DFT results

Formula & Symmetry & System & Method & Result & experiment \\
\hline
cubic Al2 Be1 O4 & Fd-3m & - & HSE06 & computed energy gap 8.64 eV & Al2 Be1 O4 (chrysoberyl, Pnma): band gap = 9.0 eV (single crystal) \\
orthorhombic B4 Mo2 Ti1 & Immm & (015) slab & r2SCAN & surface energy γ 2.74 J/m^2 & - \\
MgAl3SnN5 & C2221 & (150) surface & r2SCAN & surface energy γ 2.17 J/m^2 & - \\
AlB2-type TaB2 & - & (10-11) slab & r2SCAN & electron work function 4.43 eV & TaB2 (P6/mmm): work function = 4.06 eV (extrapolated to 0 K from linear high-temperature dependence) \\